DFT results

| Compound | System | Theory | Remark | Weakening of adsorption relative to the clean surface (positive if weaker) [eV] |
|---|---|---|---|---|
| Ir(PF3)4 on Ir(111) with 5.0 preadsorbed P atoms per nm² | cell cross-section 1.61 nm^2 | r2SCAN+rVV10//rev-vdW-DF2 | the same calculation in rev-vdW-DF2 missed its lab check on clean surfaces; an adsorbed state may be short-lived; the clean surface was searched harder than the layer | 1.23 |
| CH3CH2I adsorbed on Ru(0001) precovered with 0.6 cymene per nm² | 1.59 nm² cell, cymene: p-cymene | rev-vdW-DF2 | this method missed its lab check on clean surfaces; the clean surface's cell may differ in width | 0.10 |
| MoO2Cl2 on NH-precovered Mo(321) (12.6 NH/nm²) | cell cross-section 1.11 nm^2 | rev-vdW-DF2 | this method missed its lab check on clean surfaces; a bond is so stretched that an adsorbate may be little more than its pieces; it may split as it lands; an adsorbed state may be short-lived | 2.70 |
| N2O on acac-precovered Rh(111) (1.9 acac/nm²) | 1.57 nm² cell, acac: acetylacetonate | RPBE//rev-vdW-DF2 | the same calculation in rev-vdW-DF2 missed its lab check on clean surfaces; the clean surface's cell may differ in width | 0.19 |